First-principles data

rhombohedral tetraaluminium tricarbide, under biaxial strain of +3% in the (0001) plane by LDA => calculated min. direct gap 1.927 eV
CuSe (space group Cmcm) by MACE-MPA-0 (machine-learned potential) => E − E(P63/mmc) -11.03 meV/atom
ordered Ga0.25Al0.75Sb (space group P-4m2) by GW (G₀W₀@PBE) => calculated min. direct gap 1.519 eV
VPt2Se6 (space group C2/m) by LDA => magnetic moment 0.15 μB per atom